Formula & Symmetry & Case & Method & Remark & Result \\
\hline
amorphous In-Zn oxide (In:Zn = 1:5) & - & O atom (bonded to 1 In and 3 Zn; 3.38 Å from the defect) at an O vacancy (charge 0; the missing O was bonded to 4 Zn; nearest metals Zn at 1.5 Å, Zn at 1.8 Å, Zn at 2.0 Å, Zn at 2.4 Å and Zn at 3.2 Å) & r2SCAN & not checked against measurements; a learned potential made the glass; with the core hole its sign may differ & O 1s BE shift (initial state only) vs. mean O BE of the defect-free film 0.14 eV; initial-state chemical shift of the O 1s XPS binding energy from the same atom's defect-free value 0.16 eV \\
Ru(CH3NC(CH3)NCH2)* → Ru* + CH3NC(CH3)NCH2* on Ru(0001) & - & - & rev-vdW-DF2 & this method missed its lab check & activation energy (Ea) relative to the adsorbed reactant state 0.49 eV \\
cubic gallium(III) antimonide & - & interstitial copper atom & HSE06 & - & Cu–Ga nearest-neighbour bond length for charge +1 2.57 Å \\
gas-phase negative ion formation via e⁻ + SiCl2(OH2) → SiCl(OH2) + Cl⁻ & - & - & CCSD(T)//ωB97X-D3(BJ) & not checked against measurements & thermochemical threshold at 0 K 0.91 eV \\
Si(100)-(2×1):H surface (one H per dimer atom) after substitution of F for H at 3.4 sites/nm² & - & recoil ejection of SiF from the surface, T = 0 K, supercell area 1.18 nm², one trajectory following a 8.689 eV outward normal recoil of the whole SiF species, with its Si atom 1.51 Å deeper than the topmost atom and 3 Si–Si bonds to the surface & r2SCAN molecular dynamics & - & rise in potential energy 8.8 fs into the simulation 0.97 eV; rise in potential energy 19.3 fs into the simulation 3.01 eV; rise in potential energy 29.8 fs into the simulation 4.62 eV; rise in potential energy 44.8 fs into the simulation 5.45 eV; rise in potential energy 61.3 fs into the simulation 5.69 eV; rise in potential energy 79.3 fs into the simulation 6.30 eV \\
gaseous Zr(NEt2) & - & name: (diethylamido)zirconium & r2SCAN-D4//ωB97X-D3(BJ) & not checked against measurements; a ground state's spin is unsure & IP_vert 5.44 eV; adiabatic IP (cation undergoes rearrangement) 5.28 eV; EA_v 0.51 eV; electron affinity E(optimized neutral) − E(optimized anion) 0.62 eV \\
indium gallium zinc oxide & #10 & oxygen-site phosphorus, cations ordered, O site, first shell of 3 In + 1 Zn with mean distance 2.12 Å, m_tot = 0 μB at q = +7 and 1 μB at q = +6, metastable (not lowest-energy) state at q = +7 & r2SCAN & it has rearranged away from the named sites; one charge is never the lowest (negative U); an unsure charge correction; one charge would lose its carrier to a band; such values missed their lab check & Franck–Condon energy EFC in final charge state +7, from the ground-state geometry of initial charge state +6 1.13 eV \\
m-hafnium(IV) oxide & - & hafnium vacancy, charge -4, atom: O with 2 Hf at 1.93 to 1.99 Å, 2.1 Å from the defect & r2SCAN & - & O Bader charge q (ground state) -1.20 e; Bader charge difference Δq of O (defective minus pristine crystal) 0.09 e \\
Hf-alloyed anatase TiO2 with 1 Hf on the Ti sublattice per 8 formula units & - & stress-free, space group P-42m, the ideal anatase cell's axes a ≤ b, single domain at 0 K and fixed strain & LDA & the same calculation in r2SCAN+rVV10 missed its lab check & isotropic average of the static dielectric tensor 48.5; static dielectric constant ε0 in the a direction 60.4; static relative permittivity along the b axis 60.4; εc(0) 24.6 \\
gaseous Ta(O)Me3 & - & name: trimethyloxotantalum & r2SCAN-D4//ωB97X-D3(BJ) & not checked against measurements & IP_vert 9.72 eV; IE_ad 9.26 eV; electron affinity E(optimized neutral) − E(optimized anion) 0.11 eV; VDE (anion) 0.78 eV \\
interstitial O in amorphous In-Ga oxide (In:Ga = 3:1) & - & at a site where it rests at charge 0 as a peroxide ion, with O bonded to Ga at 1.95 Å, In at 2.22 Å, and O bonded to Ga at 1.93 Å, In at 2.33 Å & DD-PBE0 & a learned potential made the glass; not checked against measurements, and a related check on crystals missed; a single hole may be bound too weakly; one site in one model & (−/0) acceptor level below the conduction band 0.38 eV; (2−/−) double acceptor level below the conduction band 1.20 eV; (−/0) acceptor level above the valence band 2.62 eV; (2−/−) double acceptor level above the valence band 1.81 eV \\
pre-reaction complex for the gas-phase abstraction reaction Zn(C2H5)2 + H → Zn(CH3CH)(C2H5) + H2 & - & spin multiplicity 2 & PBE0-D3(BJ)//ωB97X-D3(BJ) & not checked against measurements & enthalpy relative to the separated reactants at 298 K -68.9 kJ mol⁻¹ \\
α-quartz silicon(IV) oxide & #154 & silicon self-interstitial, M_tot = 0 μ_B at q = +4, M_tot = 1 μ_B at q = +3, metastable state at q = +3 & HSE06 & one charge is never the lowest (negative U); an unsure charge correction & (3+/4+) transition level above the valence band 3.13 eV; (3+/4+) transition level below the conduction band 4.69 eV \\
the reaction Rh(CH2CHCH2)(CO)2* + O* → Rh(CO)2* + CH2CH(CH2)O* on Rh(211) & - & - & r2SCAN+rVV10//rev-vdW-DF2 & the same calculation in rev-vdW-DF2 missed its lab check; a lower path, on which other bonds change too, may exist; the slab's lower magnetic state isn't used & energy barrier measured from the isolated adsorbed reactants 2.46 eV \\
zinc-blende phase of GaN in which beryllium substitutes for 4.17% of the cations and oxygen for 4.17% of the anions & - & fully relaxed Ga46Be2N46O2 supercell, one special quasi-random structure & PBEsol & the same calculation in HSE06 missed its lab check & theoretical VBM–CBM gap (counting any defect levels) 1.75 eV \\
reaction Al(CH3CH(CH2)CH3)2(Cp)* → Al(CH3CH(CH2)CH3)2* + (Cp)* on Al-terminated Al3Ti(110) & - & - & rev-vdW-DF2 & this method puts whole depositions too far uphill & energy change of the surface reaction, each species adsorbed on its own -0.78 eV \\
amorphous In-Ga-Zn oxide (In:Ga:Zn = 3:1:2) & - & H atom (of a hydroxyl; nearest O at 0.980 and 2.00 Å; its O has Zn at 1.94 Å (which has 4 O), In at 2.23 Å (6 O), Ga at 2.33 Å (5 O)) at interstitial H (charge -1; as a hydroxyl; nearest metals Zn at 2.5 Å, Ga at 2.9 Å, In at 2.9 Å, Ga at 2.9 Å and In at 3.0 Å) & HSE06 on r2SCAN geometries & such values missed their lab check, which had only other elements; a learned potential made the glass; it may ionize in a larger cell; metals trap two of the electrons, and in HSE06 such forms are almost never as stable as charge +1 & C_Q(²H) 0.253 MHz; ηQ 0.01 \\
amorphous phase of Ga2O3 & - & one H2O molecule, deepest energy well in a single cell, centered 2.24 Å from the closest atom of the undisturbed matrix, with a closest contact of 1.45 Å between H and O & r2SCAN on r2SCAN+rVV10 geometries & not checked against measurements; a learned potential made the glass; bonds of the glass change; for the intact gas, which may also react with the glass; a lower site may be missing & insertion energy (from the gas phase, negative when bound) -0.23 eV \\
elementary step Al(CH3)2Cl2* + Rh(PF3)2* → Rh(CH3)(PF3)2* + Al(CH3)Cl2* on Al/Rh-terminated RhAl(110) & - & - & rev-vdW-DF2 & this method puts whole depositions too far uphill & energy change of the surface reaction, each species adsorbed on its own 0.08 eV \\
bare Co(0001) & - & surface Co atom (bonded to 9 Co, and to Cl of the adsorbate; level with the adsorbate-free surface's top heavy atom; one of 3 alike) beside the adsorbed product of the step HfCl4 → HfCl3* + Cl*, coverage 1.19 per nm² & r2SCAN ΔSCF on r2SCAN+rVV10 geometries & its lab check passed, but had no case like this; its calibration, in a metal, may not carry over; the product may have lower forms; about the mean of a spin-split line & cobalt 2p3/2 electron binding energy below the Fermi level after calibration against a single experimental peak 778.27 eV \\
Sr-substituted rutile TiO2 with interstitial hydrogen (8-f.u. supercell, 1 Sr_Ti, 2 H_i) & - & lowest-energy config. found, stress = 0, SG Cm & PBEsol & not checked against measurements; the rutile cell is partly reconstructed & lowest Γ-point optical phonon frequency (26-atom cell, no LO-TO splitting) 61 cm^-1; max. optical phonon freq. at Γ (26-atom cell, no NAC) 3504 cm^-1 \\
free-standing (100) slab of polar orthorhombic (Pca21) Hf0.5Zr0.5O2 with 6 cation layers & - & polarization along c, alternating Hf and Zr planes, 2 O replaced by NH per 26 Å² cell on each surface & r2SCAN+rVV10 & not checked against measurements & mean cation–N bond length for 4-coordinate N on the negatively polarized surface 2.17 Å; Bader charge averaged over N atoms bound to 4 cations on the face with negative polarization charge -1.68 e; average cation–NH2 bond length for 2-fold coordinated NH2 on the negative polar surface 2.32 Å; mean atoms-in-molecules (AIM) charge of NH2 shared by 2 cations on the negatively poled face -0.67 e; mean cation–O bond length for 2-coordinate O on the negatively polarized surface 2.02 Å; Bader charge averaged over O atoms bound to 2 cations on the face with negative polarization charge -1.29 e \\
amorphous mixed oxide of indium, gallium and zinc in the atomic proportions 2:1:1 & - & O atom (bonded to 1 In, 2 Ga and 1 Zn; to 1 In and 2 Ga without the defect; 3.40 Å from the defect) at an O vacancy (charge +2; the missing O was bonded to 2 Ga and 1 Zn; nearest metals Zn at 2.0 Å, Ga at 2.2 Å, Ga at 2.3 Å, Ga at 2.5 Å and Ga at 3.3 Å) & LAK on r2SCAN geometries & such values missed their lab check; a learned potential made the glass & ¹⁷O NMR quadrupolar coupling parameter C_Q 3.26 MHz \\
BN & F-43m & P on N's site, with the pure elements as reservoirs & rev-vdW-DF2 with HSE06 band edges & not converged with the cell's size; not checked against measurements & defect formation energy at mid-gap 7.02 eV; thermodynamically stable charge state at EF = E_VBM + Eg/2 0.00 e \\
gallium zinc oxide (amorphous, 1 Ga per 5 Zn) & - & Zn atom (bonded to 3 O and 1 H; to 4 O without the defect; 1.75 Å from the defect) at interstitial H (charge -1; as H on metal; nearest metals Zn at 1.6 Å, Zn at 1.7 Å, Zn at 2.2 Å, Zn at 2.8 Å and Zn at 3.2 Å) & r2SCAN & not checked against measurements; a learned potential made the glass; usually not the lowest form at this charge; includes a lasting rearrangement of the glass; without the cell's charged background, about 0.2 eV higher per unit of positive charge; with the core hole its sign may differ & Zn 1s BE shift (initial state only) vs. mean Zn BE of the defect-free film 0.07 eV; initial-state chemical shift of the Zn 1s XPS binding energy from the same atom's defect-free value 0.55 eV \\
bixbyite diindium trioxide & - & indium-site zinc, substitutional on Wyckoff letter d (multiplicity 24), surrounded by 6 oxygen atoms averaging 2.19 Å away & r2SCAN & this charge state isn't settled & net atomic charge of Zn from Bader analysis, defect charge state +3 1.45 e \\
gas-phase reaction PtF2 → PtF + F & - & - & optB88-vdW//PBE0-D3(BJ) & not checked against measurements; spin-orbit coupling is treated only roughly & ΔH_298K of reaction 479.4 kJ mol⁻¹ \\
amorphous mixed oxide of indium, gallium and zinc in the atomic proportions 2:2:1 & - & O atom (bonded to 1 In, 1 Ga and 1 Zn; 2.23 Å from the defect) at interstitial H (charge +1; as a hydroxyl; nearest metals Ga at 2.4 Å, In at 2.6 Å, In at 2.7 Å, In at 3.0 Å and Ga at 3.3 Å) & r2SCAN & such values missed their lab check; a learned potential made the glass; includes a lasting rearrangement of the glass & ¹⁷O NMR quadrupolar coupling parameter C_Q 3.94 MHz; ηQ 0.52 \\
O_i near the a-Al2O3/a-InGaZn4O7 interface & - & 0.3 Å into the amorphous Al2O3 from interface 2, bonded to 1 Al + 1 O at charge 0, bonded to 2 Al + 1 Ga at charge -2 & TASK & one site in one model; not converged with the cell's size; the same calculation in HSE06 missed its lab check & 0/-2 trap level above the valence band edge of amorphous InGaZn4O7 0.56 eV \\
gaseous SbHBr2⁻ & - & doublet, anion of: dibromohydridoantimony & ωB97X-D3(BJ) & - & interatomic distance d(Sb-H) 1.698 Å; Sb(center)–Br(ligand) distance 2.752 Å; Br–Sb–Br angle 170 deg; angle between the Sb–Br and Sb–H bonds 85 deg \\
pristine RuAl(110) & - & I atom (bonded to Si, and to Ru of the surface; one of 2 alike) of intact adsorbed SiH2I2, adsorbed at an areal density of 1.00/nm² & PBEsol ΔSCF on r2SCAN+rVV10 geometries & its lab check passed, but had no case like this; at best metastable, as a reacted form is lower & iodine 3d5/2 electron binding energy below the Fermi level after calibration against a single experimental peak 620.65 eV \\
single gas-phase pair of neutral H and Hf atoms & - & head-on approach along the lowest potential curve found, at the stated c.m. energy & scalar-relativistic MP2 & not checked against measurements; lacks spin-orbit coupling, which matters here & minimum internuclear distance at a collision energy of 1 eV 1.242 Å; minimum internuclear distance at a collision energy of 3 eV 1.148 Å; minimum internuclear distance at a collision energy of 10 eV 0.968 Å; minimum internuclear distance at a collision energy of 30 eV 0.760 Å; minimum internuclear distance at a collision energy of 100 eV 0.538 Å \\